Zr-Rh-Bi compound ZrRhBi (space group F-43m, No. 216), +2% biaxial strain in the (001) plane, other dimensions held by r2SCAN meta-GGA (remark: doubtful) → mean electronic relative permittivity 18.11, long-wavelength refractive index (mean over directions) 4.255
ordered Al0.75Ga0.25O (space group P1, No. 1), +2.4% uniaxial strain along [001], other dimensions held by r²SCAN+D3(BJ) → mean electronic relative permittivity 3.896, long-wavelength refractive index (mean over directions) 1.974
RbPtO6Br (space group P312) by DFT (PBEsol) (remark: doubtful) → mean electronic relative permittivity 6.028, long-wavelength refractive index (mean over directions) 2.455
ordered K0.25Na0.25Li0.5BeSb0.75P0.25 (space group Cm, No. 8) by r2SCAN meta-GGA (remark: doubtful: this method may have relaxed the cell to another structure than the given one) → mean electronic relative permittivity 8.650
trigonal dilithium hexafluorozirconate by AM05 → mean electronic relative permittivity 2.352, long-wavelength refractive index (mean over directions) 1.534, birefringence (extraordinary less ordinary index) 0.010
strontium palladium platinum oxide (Sr2PdPtO6) (space group P312, No. 149) by AM05 → mean electronic relative permittivity 4.921, long-wavelength refractive index (mean over directions) 2.218
CuBSSe (space group I212121) by SG4 → mean electronic relative permittivity 9.357, long-wavelength refractive index (mean over directions) 3.059
Ba2AgN (space group R3m) by DFT (PBEsol) (remark: doubtful) → mean electronic relative permittivity 15.06, long-wavelength refractive index (mean over directions) 3.880
RbKNaTiOF5 (space group Imm2) by DFT (PBEsol) → mean electronic relative permittivity 2.377, long-wavelength refractive index (mean over directions) 1.542
Mg2Sc2N2SO (space group I4/mmm, No. 139) by r²SCAN+D3(BJ)-ATM (remark: doubtful) → mean electronic relative permittivity 6.976, long-wavelength refractive index (mean over directions) 2.641
NaYO2 (sodium yttrium oxide) (space group P63/mmc, No. 194) by AM05 → mean electronic relative permittivity 3.583, long-wavelength refractive index (mean over directions) 1.893, birefringence (extraordinary less ordinary index) -0.236
MgCdSe2 (space group Pmmn) by r²SCAN+D4 → mean electronic relative permittivity 7.469, long-wavelength refractive index (mean over directions) 2.733
BaTeI (space group Immm, No. 71) by DFT (PBEsol) (remark: doubtful) → mean electronic relative permittivity 5.221, long-wavelength refractive index (mean over directions) 2.285
BaSrAl2Ga2O8 (space group P-3) by DFT-LDA → mean electronic relative permittivity 3.283, long-wavelength refractive index (mean over directions) 1.812, birefringence (extraordinary less ordinary index) -0.048
GaSbSSe3 (space group P1, No. 1) by DFT (PBEsol) (remark: doubtful) → mean electronic relative permittivity 9.344, long-wavelength refractive index (mean over directions) 3.057
ordered In0.5Ga0.5SbO4 (space group P-1, No. 2) by DFT (PBEsol) (remark: doubtful) → mean electronic relative permittivity 4.750, long-wavelength refractive index (mean over directions) 2.179